{"compound": "NH₂- and NH-covered beta-phase Si₃N₄(0001) (6.0 and 6.0 per nm², respectively)", "system": "C atom (in C4H14N3Ti; bonded to 3 H and N; one of 4 alike) of the adsorbed product of the step N-Ti(NMe2)3* + NH3 → N-Ti(NH2)(NMe2)2* + HNMe2 (earlier: Ti(NMe2)4 binds at N-H and loses NMe2 as HNMe2), coverage 0.67 × 10¹⁴ cm⁻²", "method": "PBEsol ΔSCF on r2SCAN+rVV10 geometries", "remark": "not checked against measurements; the product may have lower forms", "C 1s binding energy shift relative to C bonded to 3 H and N in gas-phase TDMAT [eV]": -1.08}
{"compound": "dried amorphous SiO2, with strained, exposed Si and 1.4 free OH per nm²", "system": "C atom (in C2H5O; bonded to 2 H, O and C) of reacted Si(OEt)4 (split into C6H15O3Si (on O) and C2H5O (on Si)), coverage 0.69 per nm²", "method": "r2SCAN ΔSCF on r2SCAN+rVV10 geometries", "remark": "not checked against measurements; one small patch, and a learned potential made the glass; the surface is metastable, as it has a lower form; other products may be lower", "core-level C 1s binding-energy shift (relative to C bonded to 2 H, O and C in gaseous Si(OEt)4) [eV]": 0.23, "initial-state part of the C 1s shift (relative to C bonded to 2 H, O and C in gaseous Si(OEt)4) [eV]": 1.02, "final-state (screening) part of the C 1s shift (relative to C bonded to 2 H, O and C in gaseous Si(OEt)4) [eV]": -0.79}
{"compound": "surface-hydroxylated m-HfO₂(1̄11) (2.3 OH_t and 2.3 OH_br per nm²)", "system": "C atom (bonded to H and 2 C; one of 2 alike) of intact adsorbed thiophene, coverage 0.76 × 10¹⁴ cm⁻²", "method": "r2SCAN ΔSCF on r2SCAN+rVV10 geometries", "remark": "not checked against measurements", "core-level C 1s binding-energy shift (relative to C bonded to H and 2 C in gaseous thiophene) [eV]": -0.50, "initial-state part of the C 1s shift (relative to C bonded to H and 2 C in gaseous thiophene) [eV]": 0.66, "final-state (screening) part of the C 1s shift (relative to C bonded to H and 2 C in gaseous thiophene) [eV]": -1.16}
{"compound": "bare α-Al2O3(0001)", "system": "C atom (in C5H7O2; bonded to H and 2 C) of reacted acetylacetone (enol) (split into C5H7O2 (on Al) and H (on O)), coverage 0.73 per nm²", "method": "r2SCAN ΔSCF on r2SCAN+rVV10 geometries", "remark": "not checked against measurements; other products may be lower", "BE(C 1s) − BE(C 1s of C bonded to H and 2 C in Hacac gas) [eV]": -0.32, "initial-state part of the C 1s shift (relative to C bonded to H and 2 C in gaseous Hacac) [eV]": 0.67, "final-state (screening) part of the C 1s shift (relative to C bonded to H and 2 C in gaseous Hacac) [eV]": -0.99}